Computed values

Formula; Symmetry; Functional; Result; lab value
Ti₈N₇; P4₃32; DFT (r2SCAN); "calculated density 5.27 g/cc; energy above the convex hull of competing phases 4 meV/atom; cohesion energy 6.61 eV per atom; D(EF) 0.44 per eV per atom"; -
Nd2Cd6S9; P31m; DFT (r2SCAN); "calculated density 4.62 g/cc; energy above the convex hull of competing phases 40 meV/atom"; -
KCdBSe3; Cc; r2SCAN+rVV10; "calculated density 4.27 g/cc; energy above the convex hull of competing phases 61 meV/atom; cohesion energy 3.45 eV per atom"; -
FeAl₂Si₂; C2/m; DFT (r2SCAN); "calculated density 3.96 g/cc; energy above the convex hull of competing phases 128 meV/atom; cohesion energy 4.30 eV per atom; D(EF) 0.27 per eV per atom"; -
ZnSnN₂; Pmc2₁; r2SCAN+rVV10; "calculated density 6.61 g/cc; energy above the convex hull of competing phases -107 meV/atom; cohesion energy 3.84 eV per atom"; -
MgNi₃Ge₂; P6/mmm; DFT (r2SCAN); "calculated density 6.90 g/cc; energy above the convex hull of competing phases 84 meV/atom; cohesion energy 4.14 eV per atom; D(EF) 0.64 per eV per atom"; -
Mg6Zn3Ga; P63mc; revTPSS; "calculated density 3.58 g/cc; D(EF) 0.30 per eV per atom"; -
AuAlSeS; R3m; DFT (r2SCAN); "calculated density 6.59 g/cc; energy above the convex hull of competing phases 45 meV/atom; cohesion energy 3.85 eV per atom"; -
NaInSe₂; R-3m; r2SCAN+rVV10; "calculated density 5.19 g/cc; energy above the convex hull of competing phases -63 meV/atom; cohesion energy 3.31 eV per atom"; -
Ba₄Pt₁₁In; R3m; DFT (r2SCAN); "calculated density 14.04 g/cc; energy above the convex hull of competing phases 14 meV/atom; cohesion energy 5.30 eV per atom; D(EF) 0.55 per eV per atom"; -
C14 Laves phase MgZn₂; -; DFT (r2SCAN); "calculated density 5.38 g/cc; energy above the convex hull of competing phases -21 meV/atom; cohesion energy 1.71 eV per atom; D(EF) 0.21 per eV per atom"; MgZn2 (η', distorted Ni2In (B8_2) type, P21/m): density = 4.34 g/cm³ (density from lattice constants, precipitate in Al-Zn-Mg alloy, electron diffraction)
Sc₃Os₄In; Im-3m; DFT (r2SCAN); "calculated density 12.72 g/cc; energy above the convex hull of competing phases 285 meV/atom; cohesion energy 6.05 eV per atom; D(EF) 0.66 per eV per atom"; -